Q: What does DFT-PBEsol give for ordered Os4Al0.5Ga0.5 [P4/m] ((1,1) superlattice)?
A: The formation enthalpy is 0.17 eV atom⁻¹.

Task: estimate the DFT-PBEsol result for MnNbCo4 [Pmma] ((2,2) superlattice).
Answer: density of states within about 0.4 eV of the Fermi energy 1.415 states/eV per atom, DOS spin polarization near E_F -20.74 % and largest local spin magnetic moment μ_spin 3.034 Bohr magnetons